- bare Ge(100), with buckled dimers (p(2×2)), band of the Mo-O stretch of O bonded to Ge and Mo (one mode per cell) at the reacting site after the step MoO2Cl* → MoO2* + Cl* (earlier: MoO2Cl2 dissociates at its bond to Cl), 1.3 nm² cell: r2SCAN+rVV10 (remark: the product may have lower forms) harm. freq. 646 cm-1
- fluorinated m-HfO2(001), 7.6 F nm⁻² in bridging sites, recoil ejection of HfF2 from the surface, HfF2 with its shared ligands kicked outward normal to the surface, its Hf bonded to 4 surface O atoms and its F atoms making 2 bonds to surface Hf, Hf 1.13 Å under the uppermost atom, 1.06 nm², 0 K: PBEsol on r2SCAN geometries (remark: not checked against measurements) ΔE for removal of neutral HfF2 to infinity (all atoms frozen) 17.31 eV
- 4H-SiC(0001) surface with 1 ML OH (one per outermost Si atom), ordered monolayer of the aminosilane C14H16F17NSi (O-H* + R-SiMe2(NMe2) → O-SiMe2R* + HNMe2, R = 1H,1H,2H,2H-perfluorodecyl), molecular coverage 2.44 nm⁻², 1 per periodic cell: r2SCAN+rVV10 on rev-vdW-DF2 geometries (remark: not checked against measurements; on the hexagonally stacked one of this polytype's two terraces) average reaction energy per adsorbate (uncoated surface and gas as reference, negative = favourable) -0.95 eV
- amorphous In-Ga mixed oxide with a molar In-to-Ga ratio of 1:2, In atom (with a share of the trapped electrons; neighbours O at 2.08, 2.15, 2.37 and 2.37 Å; nearest metal In at 2.86 Å; 4.79 Å from the defect) at interstitial H (charge -1; as a hydroxyl; nearest metals Ga at 2.5 Å, Ga at 2.5 Å, Ga at 2.5 Å, Ga at 2.6 Å and In at 2.8 Å): HSE06 on r2SCAN geometries (remark: such values missed their lab check, which had only other elements; a learned potential made the glass; metals trap two of the electrons, and in HSE06 such forms are almost never as stable as charge +1; includes a lasting rearrangement of the glass) ¹¹⁵In C_Q -364 MHz, quadrupolar asymmetry 0.39
- amorphous In-Ga mixed oxide with a molar In-to-Ga ratio of 1:1, In atom (neighbours O at 2.16, 2.20, 2.21, 2.21, 2.24 and 2.34 Å; nearest metal Ga at 3.05 Å; 6.21 Å from the defect) at an O vacancy holding one H (charge 0; as H on metal; the missing O was bonded to 1 In and 2 Ga; nearest metals In at 2.1 Å, Ga at 2.1 Å, Ga at 2.2 Å, Ga at 3.1 Å and In at 3.4 Å): r²SCAN (remark: a learned potential made the glass; this form is never the stable one in HSE06) spin-up minus spin-down s-electron count in the atomic PAW sphere 0.004 electrons, p-projected spin density integrated over the atomic PAW sphere 0.002 electrons, atomic d spin population ρ_d within the PAW radius 0.001 electrons
- amorphous Ga-Zn mixed oxide with a molar Ga-to-Zn ratio of 1:1, H atom (neighbours Zn at 1.68 Å (which has 4 O), Zn at 1.73 Å (4 O); nearest O at 2.52 and 2.59 Å) at interstitial H (charge -1; as H on metal; nearest metals Zn at 1.7 Å, Zn at 1.7 Å, Ga at 2.6 Å, Ga at 3.0 Å and Zn at 3.4 Å): LAK on r2SCAN geometries (remark: such values missed their lab check, which had only other elements; a learned potential made the glass; the structure isn't a minimum in HSE06; usually not the lowest form at this charge; the sign means little, as η is near 1) C_Q (e²qQ/h) of ²H -0.036 MHz, quadrupolar asymmetry 0.96
- ZrO2:Ca (6.25 cat%) in the monoclinic P21/c phase with compensating V_O on 3.12% of sites, epitaxial constraint: polar phase (001), biaxial strain +2%, orientation of lowest energy for this phase, 1 SQS, Zr30Ca2O62: HSE06 on r2SCAN+rVV10 geometries (remark: not checked against measurements; the polar phase is strongly distorted) highest occupied electronic level measured from that of the polar Pca2_1 film, with energies lined up at the anions -0.04 eV, anion-aligned conduction band edge, with the polar Pca21 film's conduction band edge as zero -0.36 eV
- monoclinic (P21/c) HfO2 with Y on 12.5% of the cation sites and compensating vacancies on 3.12% of the O sites, clamped to the polar phase's (111) plane at +2% biaxial strain, in its own lowest orientation, one quasi-random Hf28Y4O62 cell: PBEsol (remark: not checked against measurements) ΔE relative to the polar Pca2_1 film 5.2 meV per formula unit
- alpha-quartz GeO2 (P3121), Hf dopant on a Ge site adjacent to a N dopant on an O site, charge +1, spin 1, about C1 symmetry, nucleus: N with 1 Ge at 1.90 Å and 1 Hf at 2.35 Å, part of the defect and with the most spin: HSE06 isotropic hyperfine parameter A_iso of ¹⁴N 22.8 MHz, ¹⁴N anisotropic hyperfine constant b (A∥ = a + 2b) -22.2 MHz, ¹⁴N quadrupole coupling constant e²qQ/h -3.74 MHz, η_EFG 0.04, integrated spin magnetization in the atom's Voronoi volume 1.872 electrons, site-projected net spin of s character (PAW sphere) 0.041 electrons
- anatase TiO2 co-doped with 1 La and 1 Sb on Ti sites per 16 formula units, most stable configuration found, cell and ions fully relaxed, P1 symmetry, ideal anatase axes (a ≤ b), single-domain response at fixed strain, T = 0 K: r2SCAN+rVV10 with PBEsol's Born charges and ε∞ (remark: this method missed its lab check; functionals give different space groups; seems to include a switch that may be irreversible; the cell is polar, so this may be a frozen ferroelectric's response) ε_r along b between E = −1 and +1 MV/cm 75.6, ΔP_b at 1 MV/cm (stiffer polarity) 4.66 μC/cm2, energy-storage density W at E = 1 MV/cm (E ∥ b, stiffer polarity) 2.31 J/cm³, field-induced polarization at 1 MV/cm along b in the softer sense 8.55 μC/cm2, volumetric capacitive energy density at 1 MV cm⁻¹ along b, for the field sign giving the larger induced polarization 2.73 J/cm³
- lone cobalt adatom on a pseudomorphic Cu monolayer film on Ir(111): transition-state theory on RPBE with r2SCAN+rVV10's prefactor (remark: not checked against measurements; the search for paths was incomplete; the added element's arrangement is assumed; the prefactor is assumed, and may be tenfold off) atomic exchange rate per path, adatom with surface atom, at 25 °C 820 s⁻¹, atomic exchange rate per path, adatom with surface atom, at 100 °C 66000 s⁻¹, atomic exchange rate per path, adatom with surface atom, at 250 °C 1e+07 s⁻¹, atomic exchange rate per path, adatom with surface atom, at 400 °C 1.6e+08 s⁻¹
- a-In–Ga–Zn–O with cation ratio In:Ga:Zn = 1:3:6, Zn atom (bonded to 4 O; 2.65 Å from the defect) at interstitial H (charge +1; as a hydroxyl; nearest metals Zn at 2.4 Å, Zn at 2.4 Å, Zn at 2.6 Å, Ga at 2.8 Å and Zn at 2.8 Å): r²SCAN (remark: not checked against measurements; a learned potential made the glass; includes a lasting rearrangement of the glass; without the cell's charged background, about 0.2 eV higher per unit of positive charge; with the core hole its sign may differ) initial-state Zn 1s core-level binding energy shift relative to the Zn average in the defect-free film -0.03 eV, initial-state contribution to the Zn 1s binding energy shift, referenced to the same atom with no defect present 0.07 eV
- amorphous In-Zn mixed oxide with a molar In-to-Zn ratio of 1:2, O atom (bonded to 1 In and 3 Zn; 3.35 Å from the defect) at interstitial H (charge +1; as a hydroxyl; nearest metals Zn at 2.4 Å, Zn at 2.4 Å, Zn at 2.5 Å, Zn at 2.6 Å and In at 2.8 Å): LAK on r2SCAN geometries (remark: such values missed their lab check; a learned potential made the glass; the sign means little, as η is near 1) ¹⁷O quadrupole coupling constant (C_Q) -2.02 MHz
- clean Si(100)-p(2×2) surface with asymmetric dimers, N atom (in C6H18N3Ti; bonded to 2 C and Ti; one of 2 alike) of the adsorbed product of the step Ti(NMe2)4 → Ti(NMe2)3* + NMe2*, coverage = 0.85/nm2: HSE06 ΔSCF on r2SCAN+rVV10 geometries (remark: not checked against measurements; the product may have lower forms) N 1s photoemission binding-energy shift ΔE_b from the N site bonded to 2 C and Ti in an isolated TDMAT molecule 0.59 eV
- beta-Ga2O3 (C2/m), Te on O's site, charge +2, on the O site with 3 Ga at 1.84 to 1.94 Å: r²SCAN (remark: such values missed their lab check) initial-state O 1s BE shift vs. pristine bulk (one atom at 3.1 Å from the defect center, highest-valued of 3 distinct environments there) 0.71 eV, initial-state O 1s core-level binding-energy shift relative to the perfect crystal (single atom 3.2 Å from the defect center, lower value of the 2 inequivalent sites at that distance) 0.63 eV, O 1s BE shift vs. defect-free bulk in the initial-state approximation (single atom 3.2 Å from the defect centre, higher-valued of 2 environments at this distance) 0.81 eV, ΔE_B(O 1s) w.r.t. perfect bulk (initial-state approx., 1 atom, 4.3 Å from defect center) 0.98 eV, ΔE_B(O 1s) w.r.t. perfect bulk (initial-state approx., 1 atom, 4.7 Å from defect center) 0.89 eV
- isolated slab with 6 metal-atom layers built from bulk ferroelectric Pca21 Hf0.5Zr0.5O2 in the (011) orientation, [001] polar axis, Hf and Zr on alternating atomic planes, adsorption of 3 H2O per face plus transfer of 1 H⁺ from the positive to the negative face in each 37 Å² cell: one-shot HSE06 on r2SCAN+rVV10 orbitals and geometries (remark: not checked against measurements; the bare film is only metastable) reaction energy ΔE_rxn for H2O uptake (per cell, bare-film reference, negative if downhill) -8.453 eV
- Ta4N5 (I4/m), Ga on N's site, the lowest of the inequivalent sites: optB86b-vdW on r2SCAN geometries (remark: not checked against measurements) defect formation energy of dissolved Ga, chemical potentials set by bulk Ga and N2 4.79 eV
- wurtzite Al0.75Sc0.25N with Ca on 4.17% of the cation sites and O on 4.17% of the anion sites, fully relaxed, one Al34Sc12Ca2N46O2 SQS, lowest unconstrained polarization switching pathway found for 48 f.u.: LDA (remark: not checked against measurements) ΔE_sw (switching barrier) 67.3 meV per formula unit
- α-Al2O3 (R-3c), Cl on O's site next to F on O's site, charge -1, spin 1/2, about C1 symmetry, nucleus: O with 3 Al at 1.76 to 1.85 Å, 2.6 Å from the atom with the most spin: r2SCAN on HSE06 geometries (remark: this charge is never the stable one) e²qQ/h for ¹⁷O 3.33 MHz, integrated spin magnetization in the atom's Voronoi volume 0.049 electrons
- In2O3 in the amorphous phase, In atom (with a share of the trapped electrons; neighbours O at 2.15, 2.18, 2.19 and 2.32 Å; nearest metal In at 2.88 Å; 2.01 Å from the defect) at an O vacancy (charge 0; the missing O was bonded to 3 In; nearest metals In at 1.8 Å, In at 2.0 Å, In at 2.6 Å, In at 3.5 Å and In at 3.8 Å): HSE06 on r2SCAN geometries (remark: such values missed their lab check, which had only other elements; a learned potential made the glass; the structure isn't a minimum in HSE06; the sign means little, as η is near 1) ¹¹⁵In C_Q 243 MHz, quadrupolar asymmetry 0.93
- non-polar Pbcn phase of Hf0.5Zr0.5O2 with 3.12% of the cations replaced by Zn and 3.12% by W, no applied stress, one SQS realization with cell contents Hf15Zr15ZnWO64: HSE06 on r2SCAN+rVV10 geometries (remark: not checked against measurements) computed E_g (counting any defect levels) 4.32 eV
- V_O–N complex near the a-Al2O3/a-InGaZn4O7 interface, 6.4 Å from interface 1 on the amorphous InGaZn4O7 side: HSE06 (remark: one site in one model) net spin moment of the cell at charge +4 1 Bohr magnetons, nearest-neighbor distance of the N atom, to O, charge state +4 1.320 angstrom, intrinsic atomic orbital charge, N atom, q = +4 -0.02 e, largest Hirshfeld-projected spin on any one atom, an N atom, charge state +4 0.57 Bohr magnetons
- gas-phase dissociative electron attachment e⁻ + As(NH2)(OtBu)2 → As(OtBu)2⁻ + NH2: B2GP-PLYP-D3(BJ)//ωB97X-D3(BJ) (remark: not checked against measurements) thermodynamic energy threshold E_thr at 0 K 2.09 eV
- adsorbed S monomer on ML 1T-PtS2: r2SCAN+rVV10 (remark: this method missed its lab check on barriers; the program warned about an electronic state) minimum activation energy for surface diffusion by hopping 1.437 eV
- adsorbate-free, TiO2-terminated (001) slab of tetragonal SrTiO3, etch step CHF3(g) → CHF2 (on 1 O and 1 Ti) + F (on 1 Ti) (CHF3 breaking its C-F bond), 1.21 nm² supercell: ωB97M-V//r2SCAN+rVV10 (remark: not checked against measurements) activation energy from the adsorbed state 1.53 eV, ΔE_TS (relative to the separated reactants) 0.88 eV, activation barrier in the reverse direction 3.31 eV, E_a,overall (largest rise from any state to a later one) 1.53 eV
- hexagonal La2O3, Mn dopant on a La site, charge +1, spin 3/2, about Cs symmetry, nucleus: La with 7 O at 2.32 to 2.71 Å, 3.36 Å from the atom with the most spin, mean of 3 alike: HSE06 (remark: hardly checked against measurements for such a metal; this charge is never the stable one; the isotropic part lacks core polarization) smallest-magnitude principal value of the ¹³⁹La hyperfine tensor 12.7 MHz, lanthanum-139 principal hyperfine constant A_2 (second largest in magnitude) 13.4 MHz, largest-magnitude principal value of the ¹³⁹La hyperfine tensor 17.0 MHz
- (110)-oriented rutile TiO2 with a bare surface, ligand transfer O* + Htfac → O-H* + tfac* (tfac = trifluoroacetylacetonate), which hands tfac to a top Ti atom (originally bonded to 5 O), 1.15 nm² supercell: RPBE//r2SCAN+rVV10 (remark: not checked against measurements; sensitive to the slab's thickness; the barrier may be largely the molecule's release from another site) activation energy from the adsorbed state 0.24 eV, ΔE_TS (relative to the separated reactants) 0.61 eV, activation barrier in the reverse direction 0.71 eV, E_a,overall (largest rise from any state to a later one) 0.61 eV
- gaseous GaH2(NH2), name: amidodihydridogallium: G0W0@ωB97X-D3(BJ)//ωB97X-D3(BJ) ionization energy of occupied level 1, counted from the highest, degenerate levels grouped 9.9 eV
- aqueous H2O2 etch step on an oxidized Hf nitride surface (cluster Hf(OH)3-NHHf(OH)3, Hf-N bond broken, O-O bond kept), 3 additional explicit waters, etchant concentration 1 mol/L, via initial coordination of the entering group to the metal: ωB97M-V/SMD//B3LYP-D4 (remark: this method missed its lab check; the metal has fewer neighbors than in many solids, so may react far more easily than its film; the metal may hold too few waters; ωB97M-V's barriers on metals are below measured ones; forms with a further bridge, which can be much lower, were left out) Δ‡G at 25 °C (greatest increase from the reactants or any preceding local minimum) 68.6 kJ/mol, decadic logarithm of the Eyring–Polanyi rate per bond in s⁻¹ at 25 °C with etchant at 1 mol dm⁻³ 0.8
- HfN (Fm-3m), vacancy-mediated migration of Sb, at a N lattice site with a paired N vacancy, rich limits bounded by the pure elements or by spontaneously forming vacancies, no competing compounds included: optB86b-vdW on r2SCAN geometries (remark: the same calculation in r2SCAN missed its lab check; diffusion in real samples may be far faster) Hf-rich activation energy for diffusion via equilibrium vacancies 2.88 eV, N-rich activation energy for diffusion via equilibrium vacancies 4.54 eV
- beta-Si3N4, Al dopant on a Si site adjacent to antisite Si on the N sublattice, N site with Si coordination number 3 and average bond distance 1.73 Å, supercell moment 0 μB for charge 0, 1 μB for charge -1, metastable atomic arrangement for charge -1: HSE06 (remark: one charge is never the lowest (negative U); the pair isn't bound at some charges; other motions may carry the capture; such barriers missed their lab check, and real ones can be far lower) ΔE_b for h⁺ capture (Marcus), initial charge state -1 1.76 eV
- Pt (Fm-3m), Ta on Pt's site at the top of the slip by 1/6[11-2] on (111): r²SCAN (remark: not checked against measurements) segregation energy at the site closest to the fault plane (negative = bound) -0.049 eV, minimum segregation energy among sites near the fault, negative if attractive -0.085 eV, change in fault energy per 1% of sites, estimated for a dilute random solid solution -7.2 mJ/m²